a polar o-phase (Pca21) Hf$_{0.5}$Zr$_{0.5}$O$_{2}$ (001) film with 6 layers of metal ions and vacuum on both sides (polar axis c, Hf and Zr in alternate planes, 1×2 cell, with 2 × (OH⁻ added on the positive face and H⁺ added on the negative face), doped with 2 Gd for Hf and 1 O vacancy per 53 Å² cell, dopants in the outermost cation layer at the polarization's negative face) was studied in r²SCAN on r²SCAN+rVV10 geometries (remark: the same calculation in r2SCAN+rVV10 missed its lab check; the doped film is only metastable with the dopants in the middle), where its dopant segregation energy ΔE$_{seg}$ from the slab centre (negative when favoured) equals -0.524 eV per Gd.